Simulation summary

elemental silicon-I, V_Si–In_Si pair, charge 0, spin 1/2, about C2h symmetry, nucleus: Si with 4 Si at 2.35 to 2.36 Å, 3.91 Å from the atom with the most spin, mean of 4 alike; r2SCAN on HSE06 geometries (remark: sensitive to the k-mesh); local spin population from Voronoi analysis 0.020 electrons